{"compound": "AuAgK2Cs2Sb2", "space_group": "P-1, #2", "method": "PBEsol", "electron effective mass [m_e]": 0.33}
{"compound": "Si2Se", "space_group": "Cmcm, #63", "system": "at 2 GPa", "method": "r2SCAN+rVV10", "cell volume per atom [Å^3/atom]": 21.8}
{"compound": "ScBiSb2Se2Te4", "space_group": "Pm", "system": "+1% biaxial strain in the (010) plane", "method": "PET-MAD-S 1.6+D3(BJ) (machine-learned potential)", "lowest zone-center optical phonon frequency (negative if imaginary) [cm^-1]": 36.82}
{"compound": "NbOBr2", "space_group": "C2", "method": "r2SCAN+D3(BJ)-ATM", "cell volume per atom [Å^3/atom]": 23.2}
{"compound": "Na2FrAsO4", "space_group": "I-42m, #121", "method": "PBEsol", "lowest zone-center optical phonon frequency (negative if imaginary) [cm^-1]": 74.10, "ε∞ (isotropic average)": 2.914, "long-wavelength refractive index n∞ averaged over polarisation directions": 1.707, "birefringence (ne − no)": 0.006}
{"compound": "SnS2 (tin sulfide)", "space_group": "Fd-3m, #227", "system": "+5.4% shear, axes [001] and [110]", "method": "r2SCAN+D3(BJ)", "strain energy [meV/atom]": 8.560, "shear stress component [GPa]": 2.197}
{"compound": "LiNaTeO4", "space_group": "I-4, #82", "system": "uniaxially strained by +1.6% along [110]", "method": "B3LYP", "lowest zone-center optical phonon frequency (negative if imaginary) [cm^-1]": 143.6}
{"compound": "8H-SiC", "system": "at 7.5 GPa", "experimental value": "SiC (cubic, F-43m) at ambient pressure: smallest direct gap = 6.0 eV (300 K)", "method": "DD-RSH-CAM", "calculated lowest direct bandgap [eV]": 4.133}
{"compound": "Sn3Pb5O12 (tin lead oxide)", "space_group": "P1, #1", "system": "+1% (001) biaxial strain", "method": "r2SCAN", "unit-cell edge length a [Å]": 5.600, "lattice constant b [Å]": 7.607, "c-axis length [Å]": 7.709, "volumetric mass density [g/cm3]": 8.731, "⟨dNN⟩ [Å]": 2.124, "min. O–1NN distance [Å]": 2.014}
{"compound": "intermetallic Mg6AuZn", "space_group": "I4/mmm, #139", "method": "BLYP", "calculated Eg [eV]": 0.00}
{"compound": "Ga2ZnS2Te2", "space_group": "C2, #5", "method": "LDA", "formation energy from the elements [eV per atom]": -0.57}
{"compound": "Zr6CN5", "space_group": "P-31m", "method": "rSCAN", "density of states within about 0.4 eV of the Fermi energy [states/eV per atom]": 0.256}
{"compound": "Zn4Hf4Bi3Sb (zinc hafnium bismuth antimonide)", "space_group": "I4mm, #107", "method": "PET-OMAD-S (machine-learned potential)", "S-wave velocity of the polycrystalline material [km s⁻¹]": 1.818, "Debye temperature from elastic wave velocities [K]": 217.4}
{"compound": "MgCdZn2", "space_group": "I-4m2", "method": "PBEsol", "remark": "without LO-TO splitting", "highest optical phonon frequency at Γ [cm^-1]": 240}
{"compound": "Gd3ZrO (gadolinium zirconium oxide)", "space_group": "P-4m2, #115", "method": "HSE06", "magnetic moment per atom [μ_B/atom]": 0.00}
{"compound": "MgGeP2", "space_group": "I-42d", "method": "r2SCAN", "lowest zone-center optical phonon frequency (negative if imaginary) [cm^-1]": 114.8}